Simulation summary

CH3CH2CHCH2(a) → CH3CHCHCH2(a) + H(a) on the Ru(10-15) facet was studied in harmonic transition-state theory on RPBE//rev-vdW-DF2, where its log10 of the forward rate constant in s⁻¹ (200 °C) equals 12.6, its log10 of the forward rate constant in s⁻¹ (300 °C) equals 12.7, its log10 of the forward rate constant in s⁻¹ (400 °C) equals 12.9, its log10 of the backward rate constant in s⁻¹ (300 °C, per site at unit coverages) equals 6.9 and its log10 of the reaction probability per collision from the gas (300 °C) equals 0.0.
Within harmonic transition-state theory on rev-vdW-DF2, B–H bond cleavage in adsorbed BH on Mo(111), leaving B* and H* (remark: this method missed its lab check on barriers) is found to have a log10 of the forward rate constant in s⁻¹ (200 °C) of 7.9, a log10 of the forward rate constant in s⁻¹ (300 °C) of 8.6, a log10 of the forward rate constant in s⁻¹ (400 °C) of 9.2 and a log10 of the backward rate constant in s⁻¹ (300 °C, per site at unit coverages) of 8.8.
the surface reaction TiI2_ads + H_ads → TiI_ads + HI_ads on Al-terminated Al3Ti(110) was studied in harmonic transition-state theory on optB88-vdW//rev-vdW-DF2 (remark: the same calculation in rev-vdW-DF2 missed its lab check on barriers; only an estimate, as no saddle converged), where its log10 of the forward rate constant in s⁻¹ (200 °C, per site at unit coverages) equals -8.2, its log10 of the forward rate constant in s⁻¹ (300 °C, per site at unit coverages) equals -4.5, its log10 of the forward rate constant in s⁻¹ (400 °C, per site at unit coverages) equals -1.9 and its log10 of the backward rate constant in s⁻¹ (300 °C, per site at unit coverages) equals 12.0.
Al(CH3)Cl(a) → Al(CH3)(a) + Cl(a) on the W(110) facet was studied in harmonic transition-state theory on r²SCAN+rVV10//rev-vdW-DF2 (remark: the same calculation in rev-vdW-DF2 missed its lab check on barriers; a bond is so stretched that an adsorbate may be little more than its pieces), where its log10 of the forward rate constant in s⁻¹ (200 °C) equals 12.0, its log10 of the forward rate constant in s⁻¹ (300 °C) equals 12.1 and its log10 of the forward rate constant in s⁻¹ (400 °C) equals 12.2.
the reaction CH2NCH* → CHNCH* + H* on Ir(111) was studied in harmonic transition-state theory on optB88-vdW//rev-vdW-DF2 (remark: the same calculation in rev-vdW-DF2 missed its lab check on barriers), where its log10 of the forward rate constant in s⁻¹ (200 °C) equals 5.5, its log10 of the forward rate constant in s⁻¹ (300 °C) equals 6.8, its log10 of the forward rate constant in s⁻¹ (400 °C) equals 7.8 and its log10 of the backward rate constant in s⁻¹ (300 °C, per site at unit coverages) equals 8.0.
the *Al(CH3CH(CH2)CH3)2 + *IrCl(CO)3 → *Al(CH3CH(CH2)CH3)2Cl + *Ir(CO)3 step over the Al–Ir-terminated IrAl (110) facet was studied in harmonic transition-state theory on RPBE//rev-vdW-DF2 (remark: only an estimate, as no saddle converged), where its log10 of the forward rate constant in s⁻¹ (200 °C, per site at unit coverages) equals 13.0, its log10 of the forward rate constant in s⁻¹ (300 °C, per site at unit coverages) equals 13.1 and its log10 of the forward rate constant in s⁻¹ (400 °C, per site at unit coverages) equals 13.1.
Within harmonic transition-state theory on r²SCAN+rVV10//rev-vdW-DF2, the reaction AlH(N(CH3)3)* → AlH* + N(CH3)3* on Cu(111) (remark: the same calculation in rev-vdW-DF2 missed its lab check on barriers) is found to have a log10 of the forward rate constant in s⁻¹ (200 °C) of 6.0, a log10 of the forward rate constant in s⁻¹ (300 °C) of 7.3, a log10 of the forward rate constant in s⁻¹ (400 °C) of 8.2 and a log10 of the backward rate constant in s⁻¹ (300 °C, per site at unit coverages) of 8.7.
the elementary step SiFI₃* + * → SiFI₂* + I* on NbSi₂(101̄2) with Si termination was studied in harmonic transition-state theory on rev-vdW-DF2 (remark: this method missed its lab check on barriers), where its log10 of the forward rate constant in s⁻¹ (200 °C) equals 11.2, its log10 of the forward rate constant in s⁻¹ (300 °C) equals 11.5, its log10 of the forward rate constant in s⁻¹ (400 °C) equals 11.7, its log10 of the backward rate constant in s⁻¹ (300 °C, per site at unit coverages) equals -3.1 and its log10 of the reaction probability per collision from the gas (300 °C) equals -0.1.
the reaction Ta((CH3)3CN)* → Ta(CH3C(CH2)(CH3)N)* + H* on N-terminated ε-TaN(10-11) was studied in harmonic transition-state theory on r²SCAN+rVV10//rev-vdW-DF2 (remark: the same calculation in rev-vdW-DF2 missed its lab check on barriers), where its log10 of the forward rate constant in s⁻¹ (200 °C) equals 10.5, its log10 of the forward rate constant in s⁻¹ (300 °C) equals 10.9, its log10 of the forward rate constant in s⁻¹ (400 °C) equals 11.2 and its log10 of the backward rate constant in s⁻¹ (300 °C, per site at unit coverages) equals 1.3.
the reaction Rh(chd)* → Rh* + chd* on Rh(111) (chd: 1,3-cyclohexadiene) was studied in harmonic transition-state theory on r²SCAN+rVV10//rev-vdW-DF2 (remark: the same calculation in rev-vdW-DF2 missed its lab check on barriers; DFT didn't follow the whole path; the slab's lower magnetic state isn't used), where its log10 of the forward rate constant in s⁻¹ (200 °C) equals 5.3, its log10 of the forward rate constant in s⁻¹ (300 °C) equals 6.5, its log10 of the forward rate constant in s⁻¹ (400 °C) equals 7.4 and its log10 of the backward rate constant in s⁻¹ (300 °C, per site at unit coverages) equals 7.6.
the reaction AlH(dmap)* → Al(dmap)* + H* on Al-terminated θ-CuAl2(001) (dmap: 1-dimethylamino-2-propoxide) was studied in harmonic transition-state theory on rev-vdW-DF2 (remark: this method missed its lab check on barriers; the saddle has no imaginary mode on a rigid slab; the surface itself rearranges), where its log10 of the forward rate constant in s⁻¹ (200 °C) equals 6.4, its log10 of the forward rate constant in s⁻¹ (300 °C) equals 7.5, its log10 of the forward rate constant in s⁻¹ (400 °C) equals 8.2 and its log10 of the backward rate constant in s⁻¹ (300 °C, per site at unit coverages) equals 10.1.
Within harmonic transition-state theory on r²SCAN+rVV10//rev-vdW-DF2, cyclo[CCHCH2CHCHCHCHCH]* → cyclo[CCCH2CHCHCHCHCH]* + H* on Si-terminated IrSi(011) (b < a < c) (remark: the same calculation in rev-vdW-DF2 missed its lab check on barriers) is found to have a log10 of the forward rate constant in s⁻¹ (200 °C) of 3.7, a log10 of the forward rate constant in s⁻¹ (300 °C) of 5.6, a log10 of the forward rate constant in s⁻¹ (400 °C) of 7.0 and a log10 of the backward rate constant in s⁻¹ (300 °C, per site at unit coverages) of 4.7.
cobalt–ligand bond scission Co(CH3N(CH2)CH2CH2N(CH3)CH3)* → Co* + CH3N(CH2)CH2CH2N(CH3)CH3* on Al/Co-terminated CoAl(110) was studied in harmonic transition-state theory on r²SCAN+rVV10//rev-vdW-DF2 (remark: the same calculation in rev-vdW-DF2 missed its lab check on barriers; the energy of spin polarization is rev-vdW-DF2's; the program warned about an electronic state; DFT didn't follow the whole path; the saddle is mainly another motion than the bond's breaking; the slab's lower magnetic state isn't used), where its log10 of the forward rate constant in s⁻¹ (200 °C) equals -5.2, its log10 of the forward rate constant in s⁻¹ (300 °C) equals -1.9, its log10 of the forward rate constant in s⁻¹ (400 °C) equals 0.4 and its log10 of the backward rate constant in s⁻¹ (300 °C, per site at unit coverages) equals 3.1.
splitting of chemisorbed SiHN(CH3)2 into adsorbed SiN(CH3)2 and a hydrogen adatom on Si-terminated C54-type TiSi2(111) was studied in harmonic transition-state theory on r²SCAN+rVV10//rev-vdW-DF2 (remark: the same calculation in rev-vdW-DF2 missed its lab check on barriers), where its log10 of the forward rate constant in s⁻¹ (200 °C) equals 7.9, its log10 of the forward rate constant in s⁻¹ (300 °C) equals 8.8, its log10 of the forward rate constant in s⁻¹ (400 °C) equals 9.4 and its log10 of the backward rate constant in s⁻¹ (300 °C, per site at unit coverages) equals 10.1.
Within harmonic transition-state theory on r²SCAN+rVV10//rev-vdW-DF2, the reaction NH3* + O* → NH2* + OH* on Ni/Si-terminated NiSi(010) (axes b < a < c) (remark: the same calculation in rev-vdW-DF2 missed its lab check on barriers) is found to have a log10 of the forward rate constant in s⁻¹ (200 °C, per site at unit coverages) of 6.4, a log10 of the forward rate constant in s⁻¹ (300 °C, per site at unit coverages) of 7.4, a log10 of the forward rate constant in s⁻¹ (400 °C, per site at unit coverages) of 8.1 and a log10 of the backward rate constant in s⁻¹ (300 °C, per site at unit coverages) of 8.2.
*Hf(NH)Br2 → *Hf(NH)Br + *Br on the Hf/N-terminated HfN(100) facet was studied in harmonic transition-state theory on optB88-vdW//rev-vdW-DF2 (remark: the same calculation in rev-vdW-DF2 missed its lab check on barriers; the program warned about an electronic state), where its log10 of the forward rate constant in s⁻¹ (200 °C) equals 8.7, its log10 of the forward rate constant in s⁻¹ (300 °C) equals 9.3, its log10 of the forward rate constant in s⁻¹ (400 °C) equals 9.8 and its log10 of the backward rate constant in s⁻¹ (300 °C, per site at unit coverages) equals 8.3.
the reaction CC(O)CHCO* → OCCHCO* + C* on Co(0001) was studied in harmonic transition-state theory on RPBE//rev-vdW-DF2, where its log10 of the forward rate constant in s⁻¹ (200 °C) equals 5.5, its log10 of the forward rate constant in s⁻¹ (300 °C) equals 6.8, its log10 of the forward rate constant in s⁻¹ (400 °C) equals 7.7 and its log10 of the backward rate constant in s⁻¹ (300 °C, per site at unit coverages) equals 6.7.
the reaction Me-amd* → CH3CNCH3* + CH3N* on Al/Sc-terminated Al3Sc(111) (Me-amd: N,N'-dimethylacetamidinate) was studied in harmonic transition-state theory on rev-vdW-DF2 (remark: this method missed its lab check on barriers), where its log10 of the forward rate constant in s⁻¹ (200 °C) equals 9.5, its log10 of the forward rate constant in s⁻¹ (300 °C) equals 10.0, its log10 of the forward rate constant in s⁻¹ (400 °C) equals 10.4 and its log10 of the backward rate constant in s⁻¹ (300 °C, per site at unit coverages) equals 1.3.
Al(CH3CH(CH2)CH3)3Cl* + TaCl4* → Al(CH3CH(CH2)CH3)2Cl* + Ta(CH3CH(CH2)CH3)Cl4* on the Al-terminated Al3Ta(110) surface was studied in harmonic transition-state theory on r²SCAN+rVV10//rev-vdW-DF2 (remark: the same calculation in rev-vdW-DF2 missed its lab check on barriers; the program warned about an electronic state; the surface itself rearranges), where its log10 of the forward rate constant in s⁻¹ (200 °C, per site at unit coverages) equals -12.9, its log10 of the forward rate constant in s⁻¹ (300 °C, per site at unit coverages) equals -8.6 and its log10 of the forward rate constant in s⁻¹ (400 °C, per site at unit coverages) equals -5.6.
Within harmonic transition-state theory on rev-vdW-DF2, the reaction MoF5* → MoF4* + F* on Si-terminated Mo5Si3(110) (remark: this method missed its lab check on barriers; it probably has a faster way to split) is found to have a log10 of the forward rate constant in s⁻¹ (200 °C) of 12.3, a log10 of the forward rate constant in s⁻¹ (300 °C) of 12.4, a log10 of the forward rate constant in s⁻¹ (400 °C) of 12.4, a log10 of the backward rate constant in s⁻¹ (300 °C, per site at unit coverages) of 10.2 and a log10 of the reaction probability per collision from the gas (300 °C) of 0.0.
dissociation of I from adsorbed SiI3OC(CH3)(CHC(CH3)(O)), leaving SiI2OC(CH3)(CHC(CH3)(O))* with I* also adsorbed, on the Co/Si-terminated (100) facet of CoSi was studied in harmonic transition-state theory on RPBE//rev-vdW-DF2 (remark: a lower, chelated state may have been missed), where its log10 of the forward rate constant in s⁻¹ (200 °C) equals 11.6, its log10 of the forward rate constant in s⁻¹ (300 °C) equals 11.9 and its log10 of the forward rate constant in s⁻¹ (400 °C) equals 12.1.
Within harmonic transition-state theory on RPBE//rev-vdW-DF2, the conversion of the SiI2OC(CH3)(CHC(CH3)(O)) adsorbate to acetylacetonate and SiI2 adspecies at the Si-terminated (011) surface of the MnP-type phase of RhSi (unit cell with b < a < c) (acac: acetylacetonate) is found to have a log10 of the forward rate constant in s⁻¹ (200 °C) of 4.3, a log10 of the forward rate constant in s⁻¹ (300 °C) of 6.1, a log10 of the forward rate constant in s⁻¹ (400 °C) of 7.3 and a log10 of the backward rate constant in s⁻¹ (300 °C, per site at unit coverages) of 8.8.
TiCl3* dissociation to TiCl2* + Cl* over Si-terminated TiSi(210) (lattice constants b < c < a) was studied in harmonic transition-state theory on rev-vdW-DF2 (remark: this method missed its lab check on barriers), where its log10 of the forward rate constant in s⁻¹ (200 °C) equals 6.0, its log10 of the forward rate constant in s⁻¹ (300 °C) equals 7.2, its log10 of the forward rate constant in s⁻¹ (400 °C) equals 8.0 and its log10 of the backward rate constant in s⁻¹ (300 °C, per site at unit coverages) equals 10.5.
SiF3CH3(a) → CH3(a) + SiF3(a) on the (110) face of CsCl-prototype RuSi terminated by both Ru and Si was studied in harmonic transition-state theory on rev-vdW-DF2 (remark: this method missed its lab check on barriers; DFT didn't follow the whole path), where its log10 of the forward rate constant in s⁻¹ (200 °C) equals -1.7, its log10 of the forward rate constant in s⁻¹ (300 °C) equals 0.4, its log10 of the forward rate constant in s⁻¹ (400 °C) equals 2.0, its log10 of the backward rate constant in s⁻¹ (300 °C, per site at unit coverages) equals -0.2 and its log10 of the reaction probability per collision from the gas (300 °C) equals -12.8.
Within harmonic transition-state theory on rev-vdW-DF2, SiClF3_ads → SiClF2_ads + F_ads on silicon-terminated NiSi2(111) (remark: this method missed its lab check on barriers) is found to have a log10 of the forward rate constant in s⁻¹ (200 °C) of 2.0, a log10 of the forward rate constant in s⁻¹ (300 °C) of 3.7, a log10 of the forward rate constant in s⁻¹ (400 °C) of 4.9, a log10 of the backward rate constant in s⁻¹ (300 °C, per site at unit coverages) of -1.6 and a log10 of the reaction probability per collision from the gas (300 °C) of -10.1.
Within harmonic transition-state theory on RPBE//rev-vdW-DF2, the reaction SiH3F* → SiH3* + F* on Si-terminated hexagonal MoSi2(10-11) (remark: the reactant is unbound in this method, so this means little) is found to have a log10 of the forward rate constant in s⁻¹ (200 °C) of 1.1, a log10 of the forward rate constant in s⁻¹ (300 °C) of 2.9 and a log10 of the forward rate constant in s⁻¹ (400 °C) of 4.2.
Within harmonic transition-state theory on r²SCAN+rVV10//rev-vdW-DF2, Al(CH3CH(CH2)CH3)2Cl* → Al(CH3CH(CH2)CH3)2* + Cl* on the Al/Rh-terminated RhAl(110) surface (remark: the same calculation in rev-vdW-DF2 missed its lab check on barriers; an adsorbate has partly split) is found to have a log10 of the forward rate constant in s⁻¹ (200 °C) of 9.7, a log10 of the forward rate constant in s⁻¹ (300 °C) of 10.3 and a log10 of the forward rate constant in s⁻¹ (400 °C) of 10.7.
the reaction CH2C(C)CH2* → CH2CC* + CH2* on Mo/N-terminated β-Mo2N(001) was studied in harmonic transition-state theory on r²SCAN+rVV10//rev-vdW-DF2 (remark: the same calculation in rev-vdW-DF2 missed its lab check on barriers; the program warned about an electronic state), where its log10 of the forward rate constant in s⁻¹ (200 °C) equals -3.1, its log10 of the forward rate constant in s⁻¹ (300 °C) equals -0.2, its log10 of the forward rate constant in s⁻¹ (400 °C) equals 1.9 and its log10 of the backward rate constant in s⁻¹ (300 °C, per site at unit coverages) equals 0.6.
Within harmonic transition-state theory on r²SCAN+rVV10//rev-vdW-DF2, the reaction Al(CH2CHCH2)(C2H5)* → Al(CH2CHCH2)* + C2H5* on Al/Ni-terminated NiAl(110) (remark: the same calculation in rev-vdW-DF2 missed its lab check on barriers) is found to have a log10 of the forward rate constant in s⁻¹ (200 °C) of 3.5, a log10 of the forward rate constant in s⁻¹ (300 °C) of 5.2, a log10 of the forward rate constant in s⁻¹ (400 °C) of 6.3 and a log10 of the backward rate constant in s⁻¹ (300 °C, per site at unit coverages) of 9.3.
Within harmonic transition-state theory on RPBE//rev-vdW-DF2, the reaction SiF2I* → SiF2* + I* on Si-terminated Mo3Si(110) is found to have a log10 of the forward rate constant in s⁻¹ (200 °C) of 9.9, a log10 of the forward rate constant in s⁻¹ (300 °C) of 10.4, a log10 of the forward rate constant in s⁻¹ (400 °C) of 10.8 and a log10 of the backward rate constant in s⁻¹ (300 °C, per site at unit coverages) of 11.5.
*Ti(NH2)Br3 → *Ti(NH)Br3 + *H on the N/Ti-terminated TiN(100) facet was studied in harmonic transition-state theory on r²SCAN+rVV10//rev-vdW-DF2 (remark: the same calculation in rev-vdW-DF2 missed its lab check on barriers), where its log10 of the forward rate constant in s⁻¹ (200 °C) equals -0.3, its log10 of the forward rate constant in s⁻¹ (300 °C) equals 2.0, its log10 of the forward rate constant in s⁻¹ (400 °C) equals 3.6 and its log10 of the backward rate constant in s⁻¹ (300 °C, per site at unit coverages) equals 6.1.
Within harmonic transition-state theory on r²SCAN+rVV10//rev-vdW-DF2, the reaction SiHCH2CHCH2* → CH2CHCH2* + SiH* on Si-terminated PtSi(011) (axes b < a < c) (remark: the same calculation in rev-vdW-DF2 missed its lab check on barriers; the saddle has no imaginary mode on a rigid slab) is found to have a log10 of the forward rate constant in s⁻¹ (200 °C) of 6.0, a log10 of the forward rate constant in s⁻¹ (300 °C) of 7.4, a log10 of the forward rate constant in s⁻¹ (400 °C) of 8.5 and a log10 of the backward rate constant in s⁻¹ (300 °C, per site at unit coverages) of 9.2.